Simulation summary

Formula; Space group; System; Theory; Remark; Result
zinc indium gallium oxide (ZnInGaO4); R3m; point defect P_O, ordered cell, site: O (nearest neighbors 3 Ga, 1 Zn), charge state: -1, defect conc.: 1e20 cm^-3, carrier scattering excluded; PBEsol (partly with r2SCAN force constants) + T-matrix and Boltzmann transport; "the same calculation in r2SCAN missed its lab check on dopants that give free carriers; the real, disordered material conducts heat much less well"; avg. phonon-defect scattering rate (ΔM only, f = 1.5 THz) 0.026 ns⁻¹
a-In-Zn-O (cation ratio In:Zn = 1:2); -; O atom (bonded to 3 In at 2.08 to 2.16 Å), non-defective cell, melt-quench realization 5; r2SCAN with semicore states; "such values missed their lab check; a learned potential made the glass"; ¹⁷O quadrupole coupling constant (C_Q) 4.94 MHz
amorphous sp² network of BN; -; reaction B-N + HCl → B-Cl + H-N of one molecule with one B-N bond, lowest-lying among such bonds considered; rev-vdW-DF2 on r2SCAN+rVV10 geometries; "barely checked against measurements; the glass is a bond-switching model; probably about 0.2 eV too low, to judge by coupled cluster on molecules; the molecule may have easier ways to react"; reaction barrier measured from the free molecule and the empty glass -0.49 eV
sapphire (Al2O3); -; point defect Ir_Al, charge +3, spin 3/2, about C3 symmetry, nucleus: O with 1 Ir at 1.87 Å and 3 Al at 1.93 to 2.12 Å, 1.87 Å from the atom with the most spin, mean of 3 alike; DD-PBE0 on HSE06 geometries; -; "isotropic ¹⁷O hyperfine constant A_iso -9.78 MHz; axial component of the ¹⁷O hyperfine tensor, (A∥ − A_iso)/2 8.65 MHz; nuclear quadrupole coupling constant of ¹⁷O -4.10 MHz; site spin magnetisation (Voronoi-cell integration) 0.286 electrons"
α-cristobalite SiO2(101) with 4.9 F per nm²; -; "C atom (in C2H6N; bonded to 3 H and N; one of 2 alike) of reacted ZrCp(NMe2)3 (split into C9H17FN2Zr (with F from the slab, with no bond to the surface) and C2H6N (on Si)), coverage 0.61 per nm²"; r2SCAN+rVV10; other products may be lower; "shortest C–H bond length 1.09 Å; maximum bond distance r_max(C–H) 1.10 Å; d_C-N 1.46 Å; vertical distance above the highest heavy atom of the adsorbate-free surface 0.8 Å"
amorphous In-Zn oxide (In:Zn = 1:1); -; "O atom (bonded to 3 In and 1 Zn; 2.00 Å from the defect) at an O vacancy (charge +2; the missing O was bonded to 1 In and 3 Zn; nearest metals In at 1.9 Å, Zn at 2.2 Å, Zn at 2.6 Å, Zn at 3.0 Å and Zn at 3.3 Å)"; r²SCAN; "such values missed their lab check; a learned potential made the glass; includes a lasting rearrangement of the glass"; "¹⁷O quadrupole coupling constant (C_Q) -3.54 MHz; electric field gradient asymmetry parameter 0.46"
rutile GeO2; P42/mnm; Ga on Ge's site next to a vacancy of O, charge 0, spin 1/2, about Cs symmetry, nucleus: Ga with 5 O at 1.86 to 1.95 Å, part of the defect, 2.95 Å from the atom with the most spin; HSE; this charge is never the stable one; "nuclear quadrupole coupling constant (NQCC) of gallium-69 25.1 MHz; asymmetry parameter η 0.71; site spin magnetisation (Voronoi-cell integration) 0.079 electrons; PAW-sphere s spin population of the atom 0.008 electrons; p-orbital spin population in the atom's PAW sphere 0.010 electrons; d-orbital spin population in the atom's PAW sphere 0.007 electrons"
Ag; Fm-3m; Sn migration by the vacancy mechanism, path: the lowest for long-range travel, on Ag's site, paired with a vacancy of Ag; r²SCAN; "a rival form or path lies close; the same calculation in PBEsol missed its lab check"; "lowest principal value of the migration dipole tensor, P_saddle − ⟨P_ground⟩ with the ground state averaged over its orientations (positive when it dilates the lattice) -0.1 eV; intermediate principal value of the saddle-point elastic dipole tensor relative to the orientation-averaged ground state (positive = expansive) 0.6 eV; max. principal value of the migration dipole tensor, transition state minus orientational average of the ground state (> 0 for expansion) 5.6 eV"
the reaction OH* → H* + O* on Rh(211) precovered with 7.5 C per nm²; -; 1.07 nm² cell; RPBE//rev-vdW-DF2; "the surface itself rearranges; the search may have missed a lower arrangement of the layer; may include a further rebuilding of the surface"; "reaction barrier measured from the adsorbed reactant 1.40 eV; reverse activation barrier from the separately adsorbed products 1.16 eV; difference in gas-referenced transition-state energy between the covered and clean surfaces (covered − clean) 0.63 eV"
clean palladium (111) surface; -; ordered monolayer of the thiol C4H10S (R-SH → RS* + ½ H2, R = butyl); r2SCAN+rVV10 on rev-vdW-DF2 geometries; "this kind of calculation missed its lab check; r2SCAN+rVV10's magnetism here may be an artefact"; SAM packing density with the lowest energy per adsorbate (3.81 vs 4.36 vs 5.09) 3.81 molecules/nm²
baddeleyite (ZrO2); -; Si_Zr–Ge_Zr center, charge -1, spin 1/2, about C1 symmetry, nucleus: O with 3 Zr at 2.15 to 2.29 Å and 1 Ge at 2.36 Å, 2.36 Å from the atom with the most spin; DD-PBE0 on HSE06 geometries; this charge is never the stable one; "isotropic ¹⁷O hyperfine constant A_iso -55.2 MHz; axial component of the ¹⁷O hyperfine tensor, (A∥ − A_iso)/2 -14.2 MHz; nuclear quadrupole coupling constant of ¹⁷O 1.03 MHz; site spin magnetisation (Voronoi-cell integration) 0.099 electrons"
C; Fd-3m; point defect Ca_C, neutral charge state, defect density 1×10²⁰ cm⁻³; HSE06 (partly with r2SCAN force constants) + T-matrix and Boltzmann transport; "the same calculation in r2SCAN missed its lab check; rough, as its electronic state depends on the k-points"; "mean phonon scattering rate at 4 THz due solely to defect-induced IFC changes 0.89 ns⁻¹; mean phonon scattering rate at 6 THz due solely to defect-induced IFC changes 5.7 ns⁻¹; mean phonon scattering rate at 8 THz due solely to defect-induced IFC changes 29 ns⁻¹; mean phonon scattering rate at 12 THz due solely to defect-induced IFC changes 210 ns⁻¹; mean phonon scattering rate at 16 THz due solely to defect-induced IFC changes 200 ns⁻¹; mean phonon scattering rate at 24 THz due solely to defect-induced IFC changes 140 ns⁻¹"
β-Si3N4(0001) with 6.0 NH2/nm² and 6.0 NH/nm²; -; band of the umbrella of CH3 bonded to N (one mode per cell) at the reacting site after the step N-Hf(NH2)(NEtMe)2* + NH3 → N-Hf(NH2)2(NEtMe)* + HNEtMe (earlier: Hf(NEtMe)4 binds at N-H and loses NEtMe as HNEtMe, then NH3 replaces the grafted group's NEtMe with NH2, releasing HNEtMe), 1.5 nm² supercell; rev-vdW-DF2; "not checked against measurements; the product may have lower forms"; infrared band strength per cell for out-of-plane polarisation 0.1 km/mol
SiH2Cl2* → SiHCl2* + H* on the Ni-terminated (100) surface of δ-Ni2Si (b < a < c setting) with 2.9 PF3/nm² preadsorbed; -; 1.05 nm² surface supercell; harmonic transition-state theory on RPBE//rev-vdW-DF2; "the layer rearranges into a higher form than its reference, and a lower one may exist; it may split as it lands"; "log10(k1/s⁻¹), forward step, T = 200 °C 12.9; log10(k1/s⁻¹), forward step, T = 300 °C 12.9; log10(k1/s⁻¹), forward step, T = 400 °C 13.0"
reaction Co(EtCp)* → Co(cyclo[C(CHCH3)CHCHCHCH])* + H* on Co/Si-terminated CoSi2(110); -; -; RPBE//rev-vdW-DF2; "this method puts whole depositions too far uphill; the surface itself rearranges"; energy change of the surface reaction, each species adsorbed on its own 0.55 eV
4H-SiC; -; Si_C–B_C center, 4H polytype, charge 0, spin 1/2, on the quasi-cubic site of C and the quasi-cubic site of C, about C1 symmetry, nucleus: Si with 4 Si at 2.16 to 2.20 Å, part of the defect, 2.95 Å from the atom with the most spin; r2SCAN on HSE06 geometries; the isotropic part lacks core polarization; "²⁹Si isotropic hyperfine coupling constant -51.8 MHz; ²⁹Si anisotropic HFCC A_aniso (A∥ = A_iso + 2A_aniso) -29.1 MHz"